1. Ru3Rh2CoAl6 in Immm: PBEsol formation energy per atom -0.81 eV per atom
2. Sc-Fe-Pt compound ScFe$_{2}$Pt$_{9}$ in P4/mmm: r2SCAN (remark: not the ground state) formation energy per atom -0.57 eV per atom